Computed values

r2SCAN run on zirconium carbosulfide MAX phase finished: r2SCAN plasma frequency = 3.27 eV, r2SCAN resistivity of a square wire of width 8 nm at 300 K = 37.5 μΩ cm, r2SCAN electron-phonon resistivity at 77 K in the Ziman approximation = 1.32 μΩ cm, temperature coefficient of the phonon-limited resistivity at 300 K in r2SCAN = 0.44 % per K, τ_Drude(300 K) = 28.4 fs, resistivity ratio of the least conductive to the most conductive direction at the r2SCAN level = 2.02
r2SCAN run on AlB2-type BaGa2 (P6/mmm) finished: r2SCAN plasma frequency = 2.92 eV, r2SCAN resistivity of a square wire of width 8 nm at 300 K = 84.2 μΩ cm, r2SCAN electron-phonon resistivity at 77 K in the Ziman approximation = 16.70 μΩ cm, temperature coefficient of the phonon-limited resistivity at 300 K in r2SCAN = 0.35 % per K, τ_Drude (300 K, r2SCAN) = 6.8 fs, electrical resistivity anisotropy ratio (max/min) = 3.33
r2SCAN run on PtTe (R-3m) finished: r2SCAN plasma frequency = 5.87 eV, r2SCAN resistivity of a square wire of width 8 nm at 300 K = 23.2 μΩ cm, r2SCAN electron-phonon resistivity at 77 K in the Ziman approximation = 2.66 μΩ cm, temperature coefficient of the phonon-limited resistivity at 300 K in r2SCAN = 0.35 % per K, τ_Drude (300 K, r2SCAN) = 10.7 fs, electrical resistivity anisotropy ratio (max/min) = 2.21
r2SCAN run on BaPtSb (P-6m2, no. 187) finished: r2SCAN plasma frequency = 4.29 eV, r2SCAN resistivity of a square wire of width 8 nm at 300 K = 41.2 μΩ cm, r2SCAN electron-phonon resistivity at 77 K in the Ziman approximation = 9.79 μΩ cm, temperature coefficient of the phonon-limited resistivity at 300 K in r2SCAN = 0.34 % per K, τ_Drude (300 K, r2SCAN) = 6.1 fs, resistivity ratio of the least conductive to the most conductive direction at the r2SCAN level = 11.88
r2SCAN run on La2Re2I (P6_3/mmc, no. 194) finished: r2SCAN plasma frequency = 2.55 eV, r2SCAN resistivity of a square wire of width 8 nm at 300 K = 73.4 μΩ cm, r2SCAN electron-phonon resistivity at 77 K in the Ziman approximation = 16.34 μΩ cm, temperature coefficient of the phonon-limited resistivity at 300 K in r2SCAN = 0.35 % per K, τ_Drude (300 K, r2SCAN) = 8.8 fs, electrical resistivity anisotropy ratio (max/min) = 13.82
r2SCAN run on ScNbB4 (Pmmm) finished: r2SCAN plasma frequency = 3.95 eV, r2SCAN resistivity of a square wire of width 8 nm at 300 K = 31.6 μΩ cm, r2SCAN electron-phonon resistivity at 77 K in the Ziman approximation = 0.52 μΩ cm, phonon-limited temperature coefficient of resistivity α (300 K) = 0.495 % per K, τ_Drude (300 K, r2SCAN) = 35.7 fs, resistivity ratio of the least conductive to the most conductive direction at the r2SCAN level = 1.03
r2SCAN run on BaIn2 (Imma, no. 74) finished: r2SCAN plasma frequency = 2.19 eV, r2SCAN resistivity of a square wire of width 8 nm at 300 K = 69.0 μΩ cm, r2SCAN electron-phonon resistivity at 77 K in the Ziman approximation = 9.37 μΩ cm, temperature coefficient of the phonon-limited resistivity at 300 K in r2SCAN = 0.34 % per K, τ_Drude (300 K, r2SCAN) = 23.1 fs, resistivity ratio of the least conductive to the most conductive direction at the r2SCAN level = 2.26
r2SCAN run on NaHg2 (P6/mmm, no. 191) finished: r2SCAN plasma frequency = 6.49 eV, r2SCAN resistivity of a square wire of width 8 nm at 300 K = 30.0 μΩ cm, r2SCAN electron-phonon resistivity at 77 K in the Ziman approximation = 5.62 μΩ cm, temperature coefficient of the phonon-limited resistivity at 300 K in r2SCAN = 0.34 % per K, τ_Drude (300 K, r2SCAN) = 5.1 fs, resistivity ratio of the least conductive to the most conductive direction at the r2SCAN level = 1.25
r2SCAN run on RhAgH2 (R-3m, no. 166) finished: r2SCAN plasma frequency = 5.69 eV, r2SCAN resistivity of a square wire of width 8 nm at 300 K = 16.9 μΩ cm, r2SCAN electron-phonon resistivity at 77 K in the Ziman approximation = 0.97 μΩ cm, phonon-limited temperature coefficient of resistivity α (300 K) = 0.52 % per K, τ_Drude (300 K, r2SCAN) = 19.7 fs, resistivity ratio of the least conductive to the most conductive direction at the r2SCAN level = 1.03
r2SCAN run on La2Ni2Zn (Immm, no. 71) finished: r2SCAN plasma frequency = 3.40 eV, r2SCAN resistivity of a square wire of width 8 nm at 300 K = 69.7 μΩ cm, electron-phonon resistivity at 77 K in the Ziman approximation = 16.83 μΩ cm, temperature coefficient of the phonon-limited resistivity at 300 K in r2SCAN = 0.34 % per K, τ_Drude (300 K, r2SCAN) = 5.4 fs, resistivity ratio of the least conductive to the most conductive direction at the r2SCAN level = 2.13
r2SCAN run on Li2CuSn2 (I41/amd) finished: r2SCAN plasma frequency = 5.07 eV, r2SCAN resistivity of a square wire of width 8 nm at 300 K = 28.9 μΩ cm, r2SCAN electron-phonon resistivity at 77 K in the Ziman approximation = 1.90 μΩ cm, temperature coefficient of the phonon-limited resistivity at 300 K in r2SCAN = 0.369 % per K, τ_Drude (300 K, r2SCAN) = 15.4 fs, resistivity ratio of the least conductive to the most conductive direction at the r2SCAN level = 1.27
r2SCAN run on ScPd3H (Pm-3m) finished: r2SCAN plasma frequency = 2.32 eV, r2SCAN resistivity of a square wire of width 8 nm at 300 K = 63.7 μΩ cm, r2SCAN electron-phonon resistivity at 77 K in the Ziman approximation = 3.02 μΩ cm, phonon-limited temperature coefficient of resistivity α (300 K) = 0.419 % per K, τ_Drude (300 K, r2SCAN) = 30.7 fs, resistivity ratio of the least conductive to the most conductive direction at the r2SCAN level = 1
r2SCAN run on LaPdSiH (P4/nmm, no. 129) finished: r2SCAN plasma frequency = 4.37 eV, r2SCAN resistivity of a square wire of width 8 nm at 300 K = 38.3 μΩ cm, r2SCAN electron-phonon resistivity at 77 K in the Ziman approximation = 5.38 μΩ cm, temperature coefficient of the phonon-limited resistivity at 300 K in r2SCAN = 0.38 % per K, τ_Drude (300 K, r2SCAN) = 7.9 fs, electrical resistivity anisotropy ratio (max/min) = 1.96
r2SCAN run on dihafnium sulfide (P6_3/mmc, no. 194) finished: r2SCAN plasma frequency = 2.99 eV, r2SCAN resistivity of a square wire of width 8 nm at 300 K = 64.8 μΩ cm, r2SCAN electron-phonon resistivity at 77 K in the Ziman approximation = 7.37 μΩ cm, temperature coefficient of the phonon-limited resistivity at 300 K in r2SCAN = 0.36 % per K, τ_Drude (300 K, r2SCAN) = 12.4 fs, electrical resistivity anisotropy ratio (max/min) = 1.09
r2SCAN run on SrRhH2 (P4/mmm) finished: r2SCAN plasma frequency = 5.24 eV, r2SCAN resistivity of a square wire of width 8 nm at 300 K = 5.6 μΩ cm, r2SCAN electron-phonon resistivity at 77 K in the Ziman approximation = 0.55 μΩ cm, temperature coefficient of the phonon-limited resistivity at 300 K in r2SCAN = 0.57 % per K, τ_Drude (300 K, r2SCAN) = 44.3 fs, electrical resistivity anisotropy ratio (max/min) = 4.31
r2SCAN run on LuPd2Au (I4/mmm, no. 139) finished: r2SCAN plasma frequency = 4.40 eV, r2SCAN resistivity of a square wire of width 8 nm at 300 K = 23.2 μΩ cm, r2SCAN electron-phonon resistivity at 77 K in the Ziman approximation = 1.43 μΩ cm, temperature coefficient of the phonon-limited resistivity at 300 K in r2SCAN = 0.35 % per K, τ_Drude(300 K) = 34.1 fs, resistivity ratio of the least conductive to the most conductive direction at the r2SCAN level = 1.14
r2SCAN run on LuCu5 (F-43m) finished: r2SCAN plasma frequency = 4.03 eV, r2SCAN electron-phonon resistivity at 77 K in the Ziman approximation = 4.10 μΩ cm, temperature coefficient of the phonon-limited resistivity at 300 K in r2SCAN = 0.35 % per K, τ_Drude(300 K) = 12.9 fs, resistivity ratio of the least conductive to the most conductive direction at the r2SCAN level = 1, lowest principal value of ρe-ph at 300 K from the r2SCAN functional = 23.39 μΩ cm
r2SCAN run on Zr2SiAsTe2 (P-4m2, no. 115) finished: r2SCAN plasma frequency = 3.75 eV, r2SCAN resistivity of a square wire of width 8 nm at 300 K = 26.8 μΩ cm, r2SCAN electron-phonon resistivity at 77 K in the Ziman approximation = 2.30 μΩ cm, temperature coefficient of the phonon-limited resistivity at 300 K in r2SCAN = 0.382 % per K, τ_Drude (300 K, r2SCAN) = 19.2 fs, electrical resistivity anisotropy ratio (max/min) = 26.73
r2SCAN run on titanium diantimonide (I4/mcm, no. 140) finished: r2SCAN plasma frequency = 1.59 eV, r2SCAN electron-phonon resistivity at 77 K in the Ziman approximation = 7.84 μΩ cm, temperature coefficient of the phonon-limited resistivity at 300 K in r2SCAN = 0.36 % per K, τ_Drude(300 K) = 39.7 fs, resistivity ratio of the least conductive to the most conductive direction at the r2SCAN level = 1.51, lowest principal value of ρe-ph at 300 K from the r2SCAN functional = 38.00 μΩ cm
r2SCAN run on Ba2AgS2I2 (I4/mmm) finished: r2SCAN plasma frequency = 2.43 eV, r2SCAN resistivity of a square wire of width 8 nm at 300 K = 40.2 μΩ cm, r2SCAN electron-phonon resistivity at 77 K in the Ziman approximation = 5.59 μΩ cm, phonon-limited temperature coefficient of resistivity α (300 K) = 0.39 % per K, τ_Drude (300 K, r2SCAN) = 17.5 fs, resistivity ratio of the least conductive to the most conductive direction at the r2SCAN level = 636.15
r2SCAN run on CaNiSiN (P4/nmm, no. 129) finished: r2SCAN plasma frequency = 3.48 eV, r2SCAN resistivity of a square wire of width 8 nm at 300 K = 33.8 μΩ cm, r2SCAN electron-phonon resistivity at 77 K in the Ziman approximation = 2.27 μΩ cm, temperature coefficient of the phonon-limited resistivity at 300 K in r2SCAN = 0.42 % per K, τ_Drude (300 K, r2SCAN) = 15.1 fs, resistivity ratio of the least conductive to the most conductive direction at the r2SCAN level = 2.24
r2SCAN run on Zr6CoSb2 (P-62m) finished: r2SCAN plasma frequency = 3.21 eV, r2SCAN resistivity of a square wire of width 8 nm at 300 K = 30.7 μΩ cm, r2SCAN electron-phonon resistivity at 77 K in the Ziman approximation = 9.84 μΩ cm, temperature coefficient of the phonon-limited resistivity at 300 K in r2SCAN = 0.36 % per K, τ_Drude (300 K, r2SCAN) = 8.3 fs, resistivity ratio of the least conductive to the most conductive direction at the r2SCAN level = 5.05
r2SCAN run on BaCo2Al9 (P6/mmm, no. 191) finished: r2SCAN plasma frequency = 3.15 eV, r2SCAN resistivity of a square wire of width 8 nm at 300 K = 25.2 μΩ cm, r2SCAN electron-phonon resistivity at 77 K in the Ziman approximation = 1.72 μΩ cm, temperature coefficient of the phonon-limited resistivity at 300 K in r2SCAN = 0.39 % per K, τ_Drude(300 K) = 34.0 fs, resistivity ratio of the least conductive to the most conductive direction at the r2SCAN level = 2.36
r2SCAN run on BaPdPb3 (I4mm) finished: r2SCAN plasma frequency = 4.30 eV, r2SCAN resistivity of a square wire of width 8 nm at 300 K = 46.3 μΩ cm, r2SCAN electron-phonon resistivity at 77 K in the Ziman approximation = 6.59 μΩ cm, temperature coefficient of the phonon-limited resistivity at 300 K in r2SCAN = 0.339 % per K, τ_Drude (300 K, r2SCAN) = 9.2 fs, resistivity ratio of the least conductive to the most conductive direction at the r2SCAN level = 2.01